First-principles data

compound & symmetry & case & functional & remark & result \\
\hline
orthorhombic SrAgIn2 intermetallic & Cmcm & neutral In antisite on the Sr site, 32-atom cell & HSE03 & - & electronic density of states near the Fermi level (within about 0.4 eV) 0.350 states/eV per atom \\
Hf3NbN4 & R-3m & - & HSE & doubtful: it includes the strain energy of another functional's geometry & E_form -1.59 eV per atom \\
triclinic In3AsSb2 & P1 & In-site Ge (next to 3 As, 2 In and 1 Sb), 1 in 18 & r²SCAN & - & electronic density of states near the Fermi level (within about 0.4 eV) 0.335 states/eV per atom \\
tetragonal La3ZnIn2 intermetallic & P4/mmm & (110) facet, 5.3 Å film & r²SCAN & - & average nearest-neighbor distance ⟨dNN⟩ 3.246 Å; separation of the film's two opposite outermost atomic planes 3.111 Å; minimum interatomic distance 3.161 Å \\
rhombohedral InSb2Se & R3m & nanosheet, 3 layers & rVV10 & - & electronic density of states near the Fermi level (within about 0.2 eV) 0.433 states/eV per atom \\
cubic ScAgZnAl intermetallic & F-43m & Al-site Ga, 1 in 8 & HSE & - & electronic density of states near the Fermi level (within about 0.4 eV) 0.262 states/eV per atom \\
Rb2AgNbSe4 & Fddd & (100) surface, 7.5 Å film & GGA-PBEsol & - & surface formation energy 0.91 J m⁻² \\
trigonal GaAl2As3 (gallium aluminum arsenide) & P3m1 & (11-20) facet, 4.0 Å film & HSE06@PBE & - & calculated VBM–CBM gap 2.55 eV \\
tetragonal Zr3Fe2Cu intermetallic & P4/mmm & - & GGA-PBEsol & - & C33 234.6 GPa; C44 43.75 GPa; Poisson's ratio νH in the Hill approximation 0.352; longitudinal sound velocity vl (polycrystalline) 5.340 km s⁻¹; polycrystalline transverse sound velocity 2.554 km s⁻¹; Debye temperature (elastic) 340.9 K \\
monoclinic Au8Ga2Sb (gold gallium antimonide) & C2/m & (110) facet, 11.2 Å film & GGA-PBEsol & - & average nearest-neighbor distance ⟨dNN⟩ 2.622 Å; separation of the film's two opposite outermost atomic planes 10.73 Å; minimum interatomic distance 2.477 Å \\
Ti & P6/mmm & (10-11) surface, 20.5 Å film & r²SCAN & - & electronic density of states near the Fermi level (within about 0.2 eV) 1.064 states/eV per atom \\
tetragonal Zn2In3 intermetallic & P4/mbm & (100) facet, 14.4 Å film & GGA-PBEsol & - & surface formation energy 0.60 J m⁻² \\
tetragonal Hg4CdSe2Te3 & I-4m2 & - & Stillinger-Weber (force field) & - & mean atomic volume 31.5 Å^3/atom \\
monoclinic LiCsGeF6 & C2 & - & HSE & - & onset energy of strong light absorption (abs. coeff. 10/μm) 9.342 eV; reflectivity at 589 nm 2.582 %; index of refraction n for 589 nm light 1.383; optical constant k at λ = 589 nm 0.000; index of refraction n for 193 nm light 1.449; optical constant k at λ = 193 nm 0.000 \\
orthorhombic Pt2Cu intermetallic & Cmcm & (001) facet, 9.7 Å film & r²SCAN & - & surface formation energy 2.09 J m⁻² \\
tetragonal Hf2ZrNbN4 (hafnium zirconium niobium nitride) & I-4m2 & (100) facet, 11.2 Å film & r²SCAN & - & average nearest-neighbor distance ⟨dNN⟩ 2.197 Å; separation of the film's two opposite outermost atomic planes 9.386 Å; minimum interatomic distance 2.113 Å \\
inverse Heusler Mn2CoGa & F-43m & Zn substituting for Mn (next to 4 Co and 4 Mn), 1 in 16 & r²SCAN & doubtful & substitution energy 0.00 eV \\
monoclinic Y3GaAl3N7 (yttrium gallium aluminum nitride) & Cm & - & GGA-PBEsol & doubtful & hole eff. mass (directional harmonic avg.) 3.035 m_e \\
VNi2Al3 & P4/mmm & neutral Al vacancy (14-fold site), 24-atom cell & r²SCAN & - & electronic density of states near the Fermi level (within about 0.4 eV) 0.546 states/eV per atom \\
monoclinic W2AlGaSe8 (tungsten aluminum gallium selenide) & Cm & - & PET-OMat-S+D3(BJ) (machine-learned potential) & - & mean atomic volume 20.9 Å^3/atom \\
Hf7TiZn2Ge2C4 & Cm & close pair & r²SCAN+SOC & doubtful: it includes the strain energy of another functional's geometry & E_int of the pair (< 0 for attraction) 0.005 eV \\
Sc6PtSn2 & P31m & neutral Sc vacancy (14-fold site), 27-atom cell & HSE12s & - & electronic density of states near the Fermi level (within about 0.4 eV) 0.821 states/eV per atom \\
trigonal BiSeBr & P3m1 & nanosheet, 2 layers & DFT-LDA & doubtful & VBM depth below vacuum 5.91 eV \\
monoclinic NbSi3C4 & Pm & - & r²SCAN & - & cell parameter a 5.522 Å; b 3.123 Å; c 10.48 Å \\